Si-terminated PtSi(011) slab (axes b < a < c) carrying adsorbed HN(CH3)2; rev-vdW-DF2 (remark: this method missed its lab check); E_ads (negative if bound) -1.67 eV; formation energy relative to CH4(g), NH3(g) and H2(g) 0.22 eV